First-principles data

Compound & Symmetry & Case & Functional & Remark & Result \\
\hline
Mn2Ge & P63/mmc & (10-10) surface, 14.2 Å film & HSE06 & - & calculated bandgap energy 0.0 eV \\
Ti3VC2P2 & P3m1 & neutral V-on-Ti antisite (site 3 of 3), 32-atom cell & r2SCAN & - & DOS within ~0.4 eV of EF 0.418 states/eV per atom \\
Zn₂Sc & P-62m & Ti_Sc, 1 of 9 replaced & r2SCAN & - & DOS within ~0.4 eV of EF 0.482 states/eV per atom \\
Pb₄Cs₄I₃Cl₉ & Pm & - & r2SCAN & - & E_f -1.6 eV atom⁻¹ \\
BiInMg & F-43m & - & PET-OMAD-S (machine-learned potential) & - & Voigt–Reuss–Hill shear modulus 4.94 GPa; aggregate Young's modulus Y (VRH) 14.16 GPa; stiffness matrix element C11 56.55 GPa; stiffness matrix element C12 24.09 GPa; stiffness matrix element C44 1.57 GPa; Voigt-Reuss-Hill Poisson ratio ν_VRH 0.432 \\
ZrCaO₃ & R-3 & (0001)-oriented surface, thickness t = 10.1 Å & HSE06 & - & IP 5.1 eV \\
GaTi₂ & Cmcm & - & HSE06 & - & DOS within ~0.4 eV of EF 0.565 states/eV per atom \\
B₅N₄P & I-4 & (100)-oriented surface, thickness t = 6.0 Å & mBEEF & - & electron affinity 4.0 eV \\
CuKSi₂ & P4/mmm & - & r2SCAN & - & electron effective mass 0.45 m_0 \\
AlCu₄Zr & F-43m & - & PBEsol & - & bulk modulus 151 GPa \\
MoCuO₄ & Cmcm & (110)-oriented surface, thickness t = 14.4 Å & r2SCAN & - & max. atomic spin moment ms 0.969 μ_B \\
Cu₆Sr₂As₅ & I4/mmm & Srᵢ×, supercell of 26 atoms & r2SCAN+SOC & - & DOS within ~0.4 eV of EF 0.201 states/eV per atom \\
Zr2SSeTe2 & Pm & - & HSE06+D3(BJ) & doubtful: it includes the strain energy of another functional's geometry & E_f -1.4 eV atom⁻¹ \\
Rb2CdSn & Cmcm & - & WC & doubtful: it includes the strain energy of another functional's geometry & E_f -0.2 eV atom⁻¹ \\
chalcopyrite CdGeP2 & I-42d & Fe substituting for Cd, 1 in 8 & PBEsol+U & - & total spin moment per cell 4 μ_B; max. atomic spin moment ms 3.517 μ_B \\
CuAsSe & Pnma & Ge_As, 1 of 8 replaced & PBEsol & - & DOS within ~0.4 eV of EF 0.198 states/eV per atom \\